HSE06 with r2SCAN's spin-orbit shift run on 1L-calcium hydroxide/1L-ZrSSe finished: calculated energy gap of ZrSSe = 1.38 eV, calculated energy gap of Ca(OH)2 = 5.13 eV